DFT results

crystal & space group & system & theory & remark & formation energy from the elements [eV atom⁻¹] \\
\hline
Ta3NbW4 & Pmmm & - & PET-OMat-S (machine-learned potential) & - & -0.06 \\
Nb2S3Te & Pmn21 & nanosheet, 1L & r2SCAN meta-GGA & doubtful: it includes the strain energy of another functional's geometry & -1.02 \\